Computed values

freestanding (001)-oriented HfO2 thin film 8 cation layers thick, cut from the ferroelectric orthorhombic Pca2_1 phase, polar axis [001], clean surfaces, cell relaxed in plane, unrelaxed areas, surfaces named by the polarization before relaxation | one-shot HSE06 on r2SCAN+rVV10 orbitals and geometries (remark: not checked against measurements) | relative energy of the parent bulk polymorph, referenced to bulk monoclinic P21/c: 71.9 meV per cation